Computed values

r2SCAN-D4//ωB97X-D3(BJ) predicts that the gas-phase dissociative ionization e⁻ + MoCl5(OMe2) → MoCl5⁺ + Me2O + 2 e⁻ (remark: not checked against measurements) has a thermodynamic threshold energy at 0 K of 9.52 eV.
r2SCAN+rVV10 gives Ti(OMe)4 adsorbed on bare Rh(111) (coverage 1.01 × 10¹⁴ cm⁻², molecular state) a slab deformation energy of 0.20 eV, a molecular deformation energy on adsorption of 2.61 eV, an interaction energy (E_int) of the distorted fragments, adsorbate and surface of -5.33 eV and a nonlocal dispersion contribution to the adsorption energy of -1.01 eV.